According to HSE06, neutral V_Cu in LaCuAuGe2 (I-4m2) (supercell size: 25 atoms) has a N(E) within ~0.4 eV of EF of 0.266 states/eV per atom.
According to HSE06, neutral V_Si (site 2 of 2) in ordered TiMo4Ge1.5Si1.5 (P1) (pure-element reservoirs, 32-atom supercell) (remark: doubtful: it includes the strain energy of another functional's geometry) has a formation energy of 3.36 eV.
At the HSE06 level, neutral V_Ag in AgGaGeSe4 (I-4) (pure-element reservoirs, 56-atom supercell) (remark: doubtful: it includes the strain energy of another functional's geometry) shows a formation energy of 1.76 eV.
According to B3LYP, a neutral Sb vacancy (site 2 of 3) in Al4AsSb3 (P3m1) (72-atom cell) (remark: doubtful) has a theoretical widest band gap in the vicinity of the Fermi level of 0.642 eV, a theoretical E_LUMO − E_HOMO of 0.642 eV and a net spin magnetization integrated over the cell of 1 μB.
At the PBEsol level, a (10-11)-oriented surface of Fe3SnGe (R-3m) (8.5 Å thick film) shows an average nearest-neighbor distance ⟨dNN⟩ of 2.447 Å, a distance between the top and bottom atomic planes of the slab of 7.459 Å and a minimum distance between any two atoms of 2.359 Å.
According to BEEF-vdW, Ni_Sb in tellurantimony (Sb2Te3) (substituted fraction x = 1/14) (remark: doubtful: the moment doesn't fit the electron count, so bands are partly filled on this k-mesh) has a theoretical E_LUMO − E_HOMO of 0.000 eV.
According to HSE06, Ga_Cd (site 1 of 2) in ordered Cd0.75Zn0.25Te (I-42m) (substituted fraction x = 1/12) has a theoretical widest band gap in the vicinity of the Fermi level of 1.054 eV and a theoretical E_LUMO − E_HOMO of 0.000 eV.
According to PET-OMat-S (machine-learned potential), Cl substituting for S (site 2 of 3) in Mg2Pb4S3Se3 (P1) (1 in 6) has a substitutional energy of -0.51 eV.